DFT results

| Compound | Space group | System | Theory | Result |
|---|---|---|---|---|
| IrNi6 | C2/c, no. 15 | - | r2SCAN | density 11.56 g/cm³; energy above competing phases 0 meV/atom; cohesive energy 5.01 eV/atom; states at Fermi level 0.99 per eV per atom |
| Ca5Mn8O24Sr3 | Pmc21, no. 26 | - | r²SCAN+U | density 5.06 g/cm³; energy above competing phases 29 meV/atom |
| AuCoCuSe3 | P2/m, no. 10 | - | r²SCAN+rVV10 | density 7.40 g/cm³; energy above competing phases 180 meV/atom; cohesive energy 3.59 eV/atom; states at Fermi level 0.40 per eV per atom |
| BiO4Pt | R-3m, no. 166 | - | r²SCAN+rVV10 | density 10.75 g/cm³; energy above competing phases 367 meV/atom; cohesive energy 3.98 eV/atom; states at Fermi level 0.38 per eV per atom |
| Cu3NiO5 | P-1, no. 2 | - | r²SCAN+U | density 6.15 g/cm³; energy above competing phases 32 meV/atom; states at Fermi level 0.19 per eV per atom |
| AlGe2InLi2 | P-4m2, no. 115 | - | r2SCAN | density 4.32 g/cm³; energy above competing phases 6 meV/atom; cohesive energy 3.15 eV/atom |
| O4RuTi | I41md, no. 109 | - | r²SCAN+U | density 5.55 g/cm³; energy above competing phases 31 meV/atom |
| GaRhSb2 | Cmce, no. 64 | treated as non-magnetic | r²SCAN+rVV10 | density 8.48 g/cm³; cohesive energy 3.85 eV/atom; states at Fermi level 0.40 per eV per atom |